- α-quartz silicon(IV) oxide (P3$_2$21), nearest-neighbor F$_{\mathrm{O}}$–C$_{\mathrm{Si}}$ pair, charge -1, C1 symmetry, local vibrational mode: the highest of 3, in a phonon gap: DFT (r2SCAN) (remark: its lab check passed, but had no case like this) isotope shift of the harmonic wavenumber (¹³C in place of ¹²C at the defect's C) -4.4 cm-1
- low-density amorphous structure of InGaZnO$_4$ at 4.75 grams per cubic centimetre, O atom (bonded to 1 In, 1 Ga and 1 Zn; 2.75 Å from the defect) at an O vacancy holding one H (charge -1; as H on metal; the missing O was bonded to 2 In and 1 Zn; nearest metals In at 2.1 Å, In at 2.1 Å, Zn at 2.2 Å, Zn at 2.7 Å and Zn at 3.6 Å): LAK on r²SCAN geometries (remark: such values missed their lab check; a learned potential made the glass; metals trap two of the electrons, and in HSE06 such forms are almost never as stable as charge +1) quadrupole coupling C_Q of ¹⁷O -4.95 MHz